rutile germanium dioxide [P42/mnm], neutral V_Ge defect, 24-atom supercell, O-rich conditions by LDA → defect formation energy 6.13 eV
Sr2TiSnO6 (100) [I4/m], 11.2 Å thick by rigid-ion Morse (force field) (remark: doubtful) → surface energy γ 1.68 J/m^2
Ni7Ag [Fm-3m], neutral Ag_Ni defect (next to 2 Ag and 10 Ni), 32-atom supercell, Ni-rich conditions by GGA-PBEsol → defect formation energy -0.44 eV
ε-Au3In (100), 9.4 Å thick by GGA-PBE → calculated electronic band gap 0.00 eV
LiAlS2 [P3m1], Pb substituting for Al, 1 in 9 by PBE+D3(BJ) (remark: doubtful: it includes the strain energy of another functional's geometry) → ΔE_sub 2.19 eV
HfNbS4 [P-3m1], Bi_S defect (next to 3 Nb), 6.25% Bi-doped by r2SCAN+D3(BJ) → density of states N(E) averaged over approximately EF ± 0.4 eV 0.318 states/eV per atom
Cu4BN2Cl [P4/mmm], neutral V_B defect, 32-atom simulation cell by HSE (remark: doubtful: the moment doesn't fit the electron count, so bands are partly filled on this k-mesh) → calculated largest energy gap near the Fermi level 0.811 eV, calculated E_gap (HOMO-LUMO) 0.000 eV, total magnetic moment per cell 2 μB, largest on-site spin moment 0.577 μB
Si2CGe (11-20) [P3m1], 5.2 Å thick by PW91 → density of states N(E) averaged over approximately EF ± 0.2 eV 0.479 states/eV per atom
Si5GeSn4 [Cm], Sb_Sn defect (next to 2 Ge and 2 Si), 12.5% Sb-doped by GGA-PBEsol → calculated E_gap (HOMO-LUMO) 0.000 eV
cinnabar (HgS) [P3221], (10-10) surface, 11.9 Å film by HSE → calculated lowest direct bandgap 2.579 eV [observed: bulk HgS (red HgS, P3121): band gap 2.1 eV]
Ba3TaTi2O9 [Cmmm] by GGA-PBEsol → density of states N(E) averaged over approximately EF ± 0.4 eV 0.189 states/eV per atom
SnGe4STe4 (010) [Cm], 6.3 Å thick by GGA-PBE → IP 4.91 eV
PtPdGeSi (010) [Pmc21], 6.2 Å thick by vdW-DF-cx → work function φ 4.75 eV
cesium tetrachlorozincate [P21/m] by GGA-PBEsol → formation energy per atom -1.76 eV/atom [observed: Cs2ZnCl4 (Pnma): formation enthalpy -1340.5 kJ/mol (298.2 K, solution calorimetry)]
ZrSeS2, Hf_Zr defect (next to 4 S and 4 Se) in a sheet, 1/8 substitution by WC (remark: doubtful) → electron affinity χ 4.86 eV
Na3Bi [Fm-3m] by r²SCAN → a 7.606 Å
Al12P9Sb2As [Cm] by GGA-PBE → formation energy per atom -0.50 eV/atom
rock salt tin carbide (001), 11.9 Å thick by PBE+SOC (remark: doubtful: it includes the strain energy of another functional's geometry) → surface energy γ 0.61 J/m^2
InGaAlP3 [Cm] by GGA-PBE → calculated lowest direct bandgap 1.476 eV
ZrSn3S8 [C2/m], neutral H interstitial, 24-atom cell, from the pure elements by MACE-MPA-0 (machine-learned potential) (remark: doubtful: it includes the strain energy of another functional's geometry) → defect formation energy 0.15 eV
strontium bromide (100) [Pnma], 5.8 Å thick by GGA-PBE → IP 6.91 eV
GeBiSbTe4 [R3m], neutral Te_Sb defect, 28-atom simulation cell, with respect to the elemental phases by r²SCAN (remark: doubtful: it includes the strain energy of another functional's geometry) → defect formation energy 1.04 eV
Ti2GeNiSi2 [C2] by MACE-MPA-0 (machine-learned potential) → volume per atom 14.2 Å^3/atom
MgCd2S3 [Imm2], (010) surface, 12.2 Å film by GGA-PBEsol → electron affinity χ 4.30 eV
orthorhombic Ag3Sn (100), 4.9 Å thick by PBE+D3 (remark: doubtful: it includes the strain energy of another functional's geometry) → surface energy γ 1.02 J/m^2
strontiofluorite (strontium fluoride), (111) slab, 13.3 Å thick by PW91 → IP 7.27 eV [observed: SrF2 (Fm-3m): ionisation energy 10.96 eV (printed as work function, counted from valence band top)]
hcp iron (0001) [P63/mmc], 9.5 Å thick by GGA-PBEsol (remark: doubtful) → calculated electronic band gap 0.00 eV [observed: bulk Fe (phase not stated): band gap 0 eV (a metal, no gap)]
bcc indium (111), 6.6 Å thick by GGA-PBE → average nearest-neighbor distance 3.209 Å, slab thickness between the outermost nuclei 4.935 Å, minimum interatomic distance 3.201 Å
HfZr2N3 (010) [Immm], 6.8 Å thick by LDA → work function φ 2.54 eV
brucite H2MgO2, sheet, 2L by vdW-DF-cx → calculated electronic band gap 2.84 eV
Cs2IrCl6 [Fm-3m] by GGA-PBE → density of states N(E) averaged over approximately EF ± 0.2 eV 0.744 states/eV per atom, spin polarisation of the electronic states near the Fermi level -84.70 %, largest on-site spin moment 0.557 μB
SnSiC2 [P63mc] by GGA-PBE (remark: without LO-TO splitting) → highest-frequency Γ mode without LO–TO splitting 868 cm-1